post-reactive complex in the gas-phase reaction of WH2Cl4 with H2 to give WH3Cl3 and HCl, singlet | ωB97X-V | Hirshfeld charge of the first reactant fragment -0.09 e